dicesium selenide in #225
functional: PBE
magnetization M: 0.00 μB per atom

calcium selenite in #62
functional: PBE
magnetization M: 0.00 μB per atom

Ni2Li5H13 in #156
functional: r2SCAN
magnetization M: 0.00 μB per atom

Sn2Nb in #70
functional: r2SCAN
magnetization M: 0.00 μB per atom

LiMnFeF6 in P21
functional: r2SCAN+U
magnetization M: 0.00 μB per atom

CoNa2O3 in #63
functional: HSE06
magnetization M: 0.00 μB per atom

Pb3Yb7H2 in #139
functional: r2SCAN
magnetization M: 0.03 μB per atom

Li4Na2Si2O7 in #5
functional: r2SCAN
magnetization M: 0.00 μB per atom

Bi3Cd4Cs in #123
functional: r2SCAN
magnetization M: 0.00 μB per atom

Mn6MgP4 in #187
functional: PBE
magnetization M: 0.00 μB per atom

BaSi2B2O8 in #147
functional: r2SCAN
magnetization M: 0.00 μB per atom

VCu2AgSe4 in #111
functional: r2SCAN+rVV10
magnetization M: 0.00 μB per atom

MoSBr in #216
functional: rev-vdW-DF2
magnetization M: 0.00 μB per atom

In3Ni6Ce in #191
functional: PBE
magnetization M: 0.03 μB per atom

SrBiO2Br in Cmcm
functional: r2SCAN+rVV10
magnetization M: 0.00 μB per atom

Al2Be2Yb2O7 in #166
functional: PBE
magnetization M: 0.00 μB per atom